Calculated properties

We ran DFT-PBEsol on Co at the (10-13)[1-210] symmetric tilt boundary in hexagonal close-packed Ru (taking the place of ruthenium atoms, 1.5 solute atoms per square nanometre) (remark: the functionals differ on the solute's moment) and found that its magnetic moment of the Co impurity is 0.36 Bohr magnetons. We ran DFT (LDA) on Co at the Σ27 (115)[1-10] symmetric tilt grain boundary in fcc Cu (taking the place of copper atoms, 3.01 solute atoms per square nanometre) (remark: may depend on the cell's size; the solute's site lies off the boundary plane) and found that its magnetic moment of the Co impurity is 1.45 Bohr magnetons. We ran DFT (LDA) on Co solute at the Rh Σ5(310)[001] STGB (fcc) (taking the place of rhodium atoms, 4.38 solute atoms per square nanometre) (remark: the solute changed the boundary's structure) and found that its magnetic moment of the Co impurity is 1.50 Bohr magnetons. When Co_Al at the Σ5(310)[001] STGB in NiAl (CsCl structure) (areal solute density 1.29 atoms/nm²) is calculated with DFT (LDA), the magnetic moment of the Co impurity is 0.95 Bohr magnetons. When Co substituting for Al at the (211) twin boundary in θ-CuAl2 (areal solute density 1.36 atoms/nm²) is calculated with DFT (r2SCAN) (remark: may include another fault beside the boundary; the functionals differ on the solute's moment), the magnetic moment of the Co impurity is 0.90 Bohr magnetons. We ran DFT (r2SCAN) on Co on the Al site at the Σ3 (112)[1-10] symmetric tilt grain boundary of CsCl-type RuAl (areal solute density 2.29 atoms/nm²) (remark: the functionals differ on the solute's moment) and found that its magnetic moment of the Co impurity is 1.89 Bohr magnetons.